First-principles data

[rev-vdW-DF2] bond-breaking step MoO2Cl2* → MoOCl2* + O* on silicon-precovered molybdenum (110), 10.7 Si nm⁻², 1.12 nm² cell (remark: this method missed its lab check on clean surfaces' barriers; the barrier may be too high, as the path starts above the reactants' lowest state; the saddle has no imaginary mode on a rigid slab; the surface itself rearranges): E_TS − E(gas-phase reactant) = -1.38 eV, transition-state destabilisation relative to the clean surface, both energies referenced to the gas (positive = less stable) = 3.33 eV
[r²SCAN+rVV10 in VASP] AlCl3 adsorbed on hydroxylated MgO(111), with 13.1 bridging OH per nm², coverage 1.09 per nm², intact (remark: not checked against measurements; counts from the monomer, though the vapour can be largely dimers): E_ad (negative values indicate attraction to the surface) = -2.96 eV
[transition-state theory on PBEsol with r²SCAN+rVV10's prefactor] a single Mo adatom on Ag(111) (remark: the same calculation in r2SCAN+rVV10 missed its lab check on barriers; only a scale, as the barrier is under 3 kT): jump rate per path along the easiest diffusion direction at 25 °C = 2.7e+11 s⁻¹, jump rate per path along the easiest diffusion direction at 100 °C = 3.7e+11 s⁻¹, jump rate per path along the easiest diffusion direction at 250 °C = 5.1e+11 s⁻¹, jump rate per path along the easiest diffusion direction at 400 °C = 6.1e+11 s⁻¹
[r²SCAN+rVV10] bare InN(11-20) surface, reaction Sc (adatom) + In (top layer) → Sc (top layer) + In (adatom) (an adatom's exchange into the top layer), 1.40 nm² cell: zero-point correction to the activation barrier (from an intermediate) = -0.01 eV, ΔZPE of reaction = 0.01 eV
[r²SCAN+rVV10//rev-vdW-DF2] reaction Ru(EtCp)* → Ru(cyclo[C(CH2CH3)CCHCHCH])* + H* on Ru(10-15) (remark: the same calculation in rev-vdW-DF2 missed its lab check; the barrier may be far too high, as the path may not begin at the reactant's lowest pose): energy barrier for the surface reaction from the adsorbed initial state = 1.12 eV
[RPBE//rev-vdW-DF2] CO2 on Si-terminated CoSi2(111) (remark: the same calculation in rev-vdW-DF2 missed its lab check): adsorption energy, with more negative values meaning stronger binding = 0.07 eV, reaction energy to form it from the gases H2O, CH4 and H2 = 2.09 eV
[rev-vdW-DF2] CH2CO* dissociation to CHCO* + H* at the (111) surface of iridium: C-H bond length in the transition state (breaking bond) = 1.43 angstrom, ν_imag of the transition state (magnitude, slab frozen) = 637 cm-1, net atomic Bader charges summed over the adsorbate in the transition state = -0.26 e, E_ZPE(TS) − E_ZPE(IS) = -0.15 eV
[r2SCAN meta-GGA] diamond-cubic germanium (Fd-3m), substitutional S dopant complexed with the H interstitial, at the measured lattice, charge +1, atom: S with 3 Ge at 2.39 Å, part of the defect: S Bader charge q (ground state) = -0.79 e
[LAK on r²SCAN geometries] amorphous InGaZnO4 of low density (4.75 g/cm³), H atom (of a hydroxyl; nearest O at 0.992 and 1.73 Å; its O has Zn at 1.90 Å (which has 4 O), In at 2.12 Å (5 O)) at interstitial H (charge -1; as a hydroxyl; nearest metals Zn at 2.5 Å, In at 2.7 Å, In at 2.7 Å, Ga at 2.9 Å and Ga at 3.6 Å) (remark: such values missed their lab check, which had only other elements; a learned potential made the glass; it may ionize in a larger cell; metals trap two of the electrons, and in HSE06 such forms are almost never as stable as charge +1): ²H quadrupolar coupling constant (C_Q) = 0.210 MHz, EFG asymmetry parameter η = 0.11
[RPBE + dilute-defect thermodynamics with r²SCAN vibrations] Al2La (Fd-3m), Al vacancy (remark: the same calculation in r2SCAN missed its lab check on diffusion in compounds): log10 of the equilibrium defect concentration per lattice site at 400 °C in the stoichiometric crystal = -9.6, log10 of the equilibrium defect concentration per lattice site at 400 °C with 0.2 at.% excess Al = -12.3, log10 of the equilibrium defect concentration per lattice site at 400 °C with 0.2 at.% excess La = -6.4
[HSE06 hybrid DFT] HfO2 on Al2O3 (both amorphous), Al atom (bonded to 5 O at 1.82 to 1.97 Å; 1.6 Å from the defect's centre; 0.1 Å into the amorphous HfO2 from the interface) at an O vacancy (charge +1; spin moment 1 μB; 1.7 Å into the amorphous HfO2 from the interface) in a stack (remark: one small model of the interface; includes a wider rearrangement of the stack; the carrier is trapped on other atoms nearby): q_IAO(Al) in the ground state = 1.27 e
[HSE06 hybrid DFT] O at an interstitial site in amorphous In-Ga-Zn oxide (In:Ga:Zn = 1:1:2 at. ratio), at a site where it rests at charge 0 as a peroxide ion, with O bonded to Ga at 2.14 Å, Zn at 2.16 Å, In at 2.22 Å, and O bonded to Ga at 1.91 Å, Zn at 2.10 Å, Zn at 2.11 Å (remark: a learned potential made the glass; not checked against measurements, and a related check on crystals missed; a single hole may be bound too weakly; one site in one model): (0/-) CTL below the CBM = 0.48 eV, (-/2-) CTL below the CBM = 1.26 eV, acceptor ionization energy (0/-) = 1.92 eV, (-/2-) CTL above the VBM = 1.14 eV
[optB88-vdW//r²SCAN+rVV10] bare Cu(111) slab, reaction toluidine → C7H8N* + H* (by C-H scission; toluidine = p-toluidine), 0.88 nm² cell (remark: not checked against measurements): energy of the adsorbed products relative to the separated reactants = -0.07 eV
[rev-vdW-DF2//r²SCAN+rVV10] fluorinated wurtzite ZnO(0001), with 5.6 bridging F per nm², after replacing 3.7 O per nm² by 2 F each, 1.08 nm² cell (remark: the polar slab has an unscreened field): change in vacuum level on surface modification, aligned to the potential in the slab interior = 0.58 eV
[r2SCAN meta-GGA] WC (tungsten carbide) (P-6m2), substrate-free layer, 4.97 nm thick, parallel to the (0001) plane, 35 atomic layers, both faces W-terminated (remark: this method missed its lab check on elements' work functions): Φ = 5.13 eV
[transition-state theory on r²SCAN+rVV10] NH2/NH-terminated amorphous Si3N4 (4.3 NH2/nm², 4.3 NH/nm²), hexanethiol adsorbed, 1.16 nm² cell, gas at 10 Pa (remark: not checked against measurements; one patch of a glass that a learned potential made; the slab has a lower form): log10 θ_eq of the intact molecule at 250 °C, neglecting reactions = -6.2
[r2SCAN meta-GGA] SnO2 (P42/mnm) with Ge on 6.25% of the Sn sites (1.7×10²¹ cm⁻³), periodic array of neutral dopants, at the undoped r2SCAN lattice, no spin-orbit coupling (remark: the same calculation in HSE06 missed its lab check): calculated E_g(doped) − E_g(undoped), taken between host-like band edges = -0.200 eV
[RPBE on r²SCAN geometries] (111) intrinsic stacking fault in a random fcc Au0.917In0.083 alloy, without segregation (remark: the same calculation in r2SCAN missed its lab check): stacking-fault energy γ_SF = -3.3 mJ/m²
[r2SCAN meta-GGA] AlN (aluminum nitride) (P63mc), periodically ordered alloy containing 1 Y_Al per 4 Al lattice sites, wurtzite structure, neutral Al3YN4 cell of symmetry P3m1, Y fills whole (0001) planes, in tension along [0001], other stresses relaxed: stored elastic energy at 15% elongation = 213.1 meV per atom, stored elastic energy at 16.2% elongation = 241.6 meV per atom, stored elastic energy at 17.5% elongation = 268.2 meV per atom
[optB88-vdW//r²SCAN+rVV10] clean (100) surface of TiN, reaction BuCHCH2 → C6H11* + H* (by C-H scission, on the surface's metal atoms; BuCHCH2 = 1-hexene), 1.16 nm² cell (remark: not checked against measurements): energy of the adsorbed products relative to the separated reactants = -0.34 eV
[r²SCAN+rVV10] HfI4 adsorbed on OH-terminated amorphous HfO2 (6.7 OH nm⁻²), coverage 0.84 per nm², intact (remark: one small patch, and a learned potential made the glass): Bader charge on the adsorbate (net, positive for electron loss) = -0.06 e, E_vac(after adsorption) − E_vac(before adsorption) = 1.55 eV
[PBE0-D3(BJ)//ωB97X-D3(BJ)] gas-phase dissociative electron attachment e⁻ + InHMe2 → InMe2⁻ + H (remark: not checked against measurements): minimum energy thermochemically required for the reaction at 0 K = 1.73 eV
[r²SCAN on r²SCAN+rVV10 geometries] OH/H-terminated Si(100)-(2×1) (one of each per dimer, all OH on the same side of the dimer row), S atom (in CH4O2S, which has no bond to the surface; bonded to 2 O and C) of reacted MeSO3H (split into CH4O2S (with no bond to the surface) and O (on Si)), coverage 0.85 per nm² (remark: other products may be lower): ground-state QTAIM charge of S = 1.86 e, atoms-in-molecules (AIM) charge on S with the core vacancy present and its charge counted = 1.39 e, number of electrons gained by the adsorbate on core-hole formation from Bader analysis, which overestimates the charge transfer = 0.13
[HSE06 hybrid DFT] (001)-oriented monoclinic ZrO2 on amorphous SiO2, O atom (bonded to 2 Si at 1.62 Å with an angle of 131°; 6.7 Å into the amorphous SiO2 from the interface) in a stack (remark: one small model of the interface): q_IAO(O) in the ground state = -0.93 e
[r²SCAN with half a core hole] amorphous In-Ga oxide (In:Ga = 3:1), O atom (neighbours In at 2.15 Å (which has 5 O), In at 2.16 Å (5 O), In at 2.30 Å (6 O), In at 2.33 Å (6 O); 1.95 Å from the defect) at an O vacancy (charge +2; the missing O was bonded to 4 In; nearest metals In at 2.0 Å, In at 2.2 Å, In at 2.3 Å, In at 3.0 Å and Ga at 3.2 Å) (remark: such values missed their lab check; a learned potential made the glass): O K-edge onset energy relative to that of the same atom in the defect-free cell = -0.23 eV, O K-edge absorption centroid shift relative to the same atom without the defect = -0.32 eV
[B2GP-PLYP-D3(BJ)//ωB97X-D3(BJ)] the gas-phase dissociative ionization e⁻ + SnMe3(OSiMe3) → SnMe2(OSiMe3) + CH3⁺ + 2 e⁻ (remark: not checked against measurements): minimum energy thermochemically required for the reaction at 0 K = 12.68 eV
[r2SCAN meta-GGA] interstitially C-doped (112)[1-10] STGB in theta-phase CuAl2, 1.21 solute atoms per nm² (remark: not checked against measurements; may include another fault beside the boundary; a lower structure may exist): E_seg (best site, relative to the matching site in bulk CuAl2, negative if bound) = -0.30 eV
[r2SCAN meta-GGA] a-InGaZnO (In:Ga:Zn = 3:1:1), O atom (bonded to 4 In; 2.91 Å from the defect) at an O vacancy (charge 0; the missing O was bonded to 3 In and 1 Ga; nearest metals Ga at 1.6 Å, In at 1.8 Å, In at 2.4 Å, In at 2.7 Å and In at 3.4 Å) (remark: such values missed their lab check; a learned potential made the glass): NQCC C_Q for ¹⁷O = 3.89 MHz, EFG asymmetry parameter η = 0.66
[HSE06 (relaxed in HSE06)] O-site N in amorphous In-Ga mixed oxide ([In]:[Ga] = 2:1), at an O site originally bonded to Ga at 1.83 Å, In at 2.03 Å, In at 2.11 Å (remark: a learned potential made the glass; not checked against measurements, and a related check on crystals missed; one site in one model): effective electron correlation energy (U) = 0.04 eV
[r²SCAN+rVV10//rev-vdW-DF2] CH3CH(CH3)CH3 on the mixed hafnium/nitrogen-terminated HfN (100) surface (remark: the same calculation in rev-vdW-DF2 missed its lab check on binding energies; the program warned about an electronic state): harmonic Gibbs free energy of adsorption at 10 Pa and 200 °C = 0.55 eV, harmonic Gibbs free energy of adsorption at 10 Pa and 300 °C = 0.78 eV, harmonic Gibbs free energy of adsorption at 10 Pa and 400 °C = 1.00 eV
[rev-vdW-DF2] the reaction CH2NC* → CH2* + CN* on N-terminated ε-TaN(10-11) (remark: not checked against measurements): ΔE of reaction with adsorbates at infinite separation = -0.87 eV
[scalar-relativistic LDA] isolated S⁰–Mo⁰ atom pair, lowest electronic state found, head-on collision, by centre-of-mass energy (remark: not checked against measurements): minimum internuclear distance at a collision energy of 1 eV = 1.600 angstrom, minimum internuclear distance at a collision energy of 3 eV = 1.551 angstrom, minimum internuclear distance at a collision energy of 10 eV = 1.436 angstrom, minimum internuclear distance at a collision energy of 30 eV = 1.260 angstrom, minimum internuclear distance at a collision energy of 100 eV = 1.012 angstrom, minimum internuclear distance at a collision energy of 300 eV = 0.781 angstrom